Calculated properties

LiBiCl4 [C2/m] was studied in DFT (LDA), where its mean atomic volume equals 24 Å3/atom.
Within DFT (PBE), InGa2AlSb2As2 [Cm] is found to have a ρ of 4.951 g/cm³, a ⟨d_NN⟩ of 2.566 Å, an a of 14.29 Å, a unit-cell edge length b of 4.314 Å, a c lattice constant of 7.451 Å and a conventional-cell β of 99.88 deg.
The (0001) face of CrSn2 [P6422] (7.4 Å film) was studied in DFT (PBEsol), where its ⟨d_NN⟩ equals 2.827 Å, its film thickness t from the outermost nuclear positions equals 5.278 Å and its minimum interatomic distance equals 2.716 Å.
The (11-20) surface of MgZnSe2 [P3m1] (10.4 Å film) was studied in DFT (r2SCAN), where its ionization energy equals 6.2 eV.
A neutral Co-on-Pd antisite in CoPd3 [Pm-3m] (32-atom cell, Co-rich) was studied in MACE-MPA-0 (machine-learned potential), where its formation energy equals 0.1 eV.
Fe2Co3Ni3 [P4mm] was studied in SevenNet-l3i5 (machine-learned potential), where its bulk modulus B_0 equals 147 GPa.
Within PBE+D3(BJ), a Re atom occupying a Mo lattice site (site 1 of 2) in TaMo3S8 [P-6m2] (1 in 9) is found to have a D(E) averaged from about 0.4 eV below to about 0.4 eV above E_F of 0.291 states/eV per atom.
Within DFT (LDA), neutral antisite Ag on the Al sublattice in AgCuAl [P3m1] (27-atom cell, from the pure elements) (remark: doubtful: it includes the strain energy of another functional's geometry) is found to have a formation energy of 0.3 eV.